{"compound": "zinc-blende BeS", "space_group": "F-43m", "method": "PET-OMAD-S (machine-learned potential)", "shear modulus (VRH average) [GPa]": 62.56, "polycrystalline Young's modulus (Hill) [GPa]": 153.2, "C11 [GPa]": 151.2, "C12 [GPa]": 63.20, "C44 [GPa]": 79.22, "ω_max(Γ) of the simulation cell [1/cm]": 645.0}
{"compound": "ordered Ta0.5Nb0.5N", "space_group": "P-6m2", "method": "PET-OMat-S (machine-learned potential)", "volume per atom [Å³ per atom]": 11.0}
{"compound": "TiGe", "space_group": "P63/mmc", "method": "DFT-PBEsol", "volume per atom [Å³ per atom]": 20.8}
{"compound": "HfNiGe", "space_group": "F-43m", "system": "-1.2% biaxial strain in the (001) plane", "method": "DFT-PBEsol", "remark": "without LO-TO splitting", "highest optical phonon frequency at Γ [1/cm]": 257}